DFT results

Within r2SCAN, La$_{2}$PtCuSi$_{4}$ [No. 38] is found to have a Re(ε) at 633 nm of -0.09 and an imaginary part of the dielectric function at 633 nm of 18. TiW$_{3}$ [No. 123] was studied in r2SCAN, where its Re(ε) at 633 nm equals -1.5 and its imaginary part of the dielectric function at 633 nm equals 25. Nb$_{14}$MoIr [No. 123] was studied in r2SCAN, where its Re(ε) at 633 nm equals -5.4 and its imaginary part of the dielectric function at 633 nm equals 27. Within r2SCAN, MnFe$_{2}$Zn [No. 123] is found to have a Re(ε) at 633 nm of -4.9 and an imaginary part of the dielectric function at 633 nm of 18. Sr$_{6}$In$_{5}$Ga [No. 65] was studied in r2SCAN, where its Re(ε) at 633 nm equals -8.9 and its imaginary part of the dielectric function at 633 nm equals 9.3. Within r2SCAN, Mg$_{5}$Au$_{4}$In [No. 123] is found to have a Re(ε) at 633 nm of -29 and an imaginary part of the dielectric function at 633 nm of 10. BaMgPdZn$_{2}$ [No. 44] was studied in r2SCAN, where its Re(ε) at 633 nm equals -11 and its imaginary part of the dielectric function at 633 nm equals 11. SrAgZnGe$_{2}$ [No. 119] was studied in r2SCAN, where its Re(ε) at 633 nm equals 2.8 and its imaginary part of the dielectric function at 633 nm equals 15. Sr$_{3}$Au$_{2}$In$_{3}$ [No. 63] was studied in r2SCAN, where its Re(ε) at 633 nm equals -5.0 and its imaginary part of the dielectric function at 633 nm equals 15. YScW2C3 [Cm] was studied in r2SCAN, where its Re(ε) at 633 nm equals -0.46 and its imaginary part of the dielectric function at 633 nm equals 14. SrPd$_{4}$Ag$_{8}$ [No. 139] was studied in r2SCAN, where its Re(ε) at 633 nm equals -5.9 and its imaginary part of the dielectric function at 633 nm equals 11. Within r2SCAN, LaPd4Cu2 [I4/mmm] is found to have a Re(ε) at 633 nm of -0.34 and an imaginary part of the dielectric function at 633 nm of 19. Within r2SCAN, Sr$_{2}$Pd$_{4}$SnSi$_{3}$ [No. 115] is found to have a Re(ε) at 633 nm of -11 and an imaginary part of the dielectric function at 633 nm of 11. Cu$_{2}$Au$_{5}$Ga [No. 139] was studied in r2SCAN, where its Re(ε) at 633 nm equals -12 and its imaginary part of the dielectric function at 633 nm equals 11. Cr2MnAl [P4mm] was studied in r2SCAN, where its Re(ε) at 633 nm equals 8.6 and its imaginary part of the dielectric function at 633 nm equals 20. Within r2SCAN, Nb$_{5}$Au$_{2}$ [No. 139] is found to have a Re(ε) at 633 nm of 0.06 and an imaginary part of the dielectric function at 633 nm of 26. Within r2SCAN, Ti2CuSi2 [C2/m] is found to have a Re(ε) at 633 nm of 3.4 and an imaginary part of the dielectric function at 633 nm of 19. Within r2SCAN, YRuSi [Pnma] is found to have a Re(ε) at 633 nm of 4.4 and an imaginary part of the dielectric function at 633 nm of 18. Within r2SCAN, Y4RuCd [F-43m] is found to have a Re(ε) at 633 nm of 5.2 and an imaginary part of the dielectric function at 633 nm of 21. Zr2ZnAl [Cmmm] was studied in r2SCAN, where its Re(ε) at 633 nm equals 0.52 and its imaginary part of the dielectric function at 633 nm equals 17. Within r2SCAN, Sr$_{2}$Zn$_{2}$Sn$_{3}$ [No. 63] is found to have a Re(ε) at 633 nm of 1.8 and an imaginary part of the dielectric function at 633 nm of 27. Nb2CrMn [P4/mmm] was studied in r2SCAN, where its Re(ε) at 633 nm equals 12 and its imaginary part of the dielectric function at 633 nm equals 36. Ti$_{3}$V [No. 225] was studied in r2SCAN, where its Re(ε) at 633 nm equals 2.5 and its imaginary part of the dielectric function at 633 nm equals 11. Ca2IrGa2 [C2/c] was studied in r2SCAN, where its Re(ε) at 633 nm equals -5.1 and its imaginary part of the dielectric function at 633 nm equals 12. ZrIrPtIn [I-4m2] was studied in r2SCAN, where its Re(ε) at 633 nm equals 11 and its imaginary part of the dielectric function at 633 nm equals 26. Ba2MgPt2Sn3 [Cm] was studied in r2SCAN, where its Re(ε) at 633 nm equals 0.56 and its imaginary part of the dielectric function at 633 nm equals 13. Fe$_{2}$NiIr [No. 139] was studied in r2SCAN, where its Re(ε) at 633 nm equals 2.6 and its imaginary part of the dielectric function at 633 nm equals 51. Within r2SCAN, Ca2Pd2P [Immm] is found to have a Re(ε) at 633 nm of 7.2 and an imaginary part of the dielectric function at 633 nm of 22. Within r2SCAN, La$_{2}$AgAuSi$_{2}$ [No. 187] is found to have a Re(ε) at 633 nm of 2.0 and an imaginary part of the dielectric function at 633 nm of 13. Mg$_{8}$In$_{5}$Sn [No. 82] was studied in r2SCAN, where its Re(ε) at 633 nm equals -30 and its imaginary part of the dielectric function at 633 nm equals 22. La2Ni4InGe3 [P-4m2] was studied in r2SCAN, where its Re(ε) at 633 nm equals -1.2 and its imaginary part of the dielectric function at 633 nm equals 14. Nb2Pd9Ga [P4/mmm] was studied in r2SCAN, where its Re(ε) at 633 nm equals 6.3 and its imaginary part of the dielectric function at 633 nm equals 41.